Calculated properties

Compound  Space group  Case  Theory  Adsorption energy of Cl by a learned potential, on a structure that it relaxed and DFT didn't [eV]  Adsorption energy of OH by a learned potential, on a structure that it relaxed and DFT didn't [eV]  Adsorption energy of Cl less that of OH by a learned potential, on a structure that it relaxed and DFT didn't [eV]
Fe2Ni5Al  I4/mmm  (114) surface, slab: large  learned potential, on a structure that it relaxed and DFT didn't  -1.68  -0.78  -0.895